DFT results

formula, symmetry, system, functional, remark, log10 of the diffusivity in m²/s (100 °C), log10 of the diffusivity in m²/s (400 °C), log10 of the diffusivity in m²/s (800 °C), activation energy of diffusion (Arrhenius slope at 400 °C) [eV], log10 of the diffusion prefactor D0 in m²/s (400 °C)
RuSi, Pm-3m, "migration of the Br interstitial, via a kick-out step in which Br replaces a lattice Si atom", RPBE + harmonic transition-state theory on rescaled r²SCAN geometries and vibrations, "not checked against measurements; the small cell strains the interstitial, raising its energy; the small cell strains the saddle, raising its energy; one saddle of the network is mostly a move of host atoms, with an assumed prefactor; the barrier differs much at the rougher settings that chose the path; most of the impurity would be trapped at vacancies, so a measured diffusivity would be lower", -20.9, -15.0, -12.3, 0.97, -7.7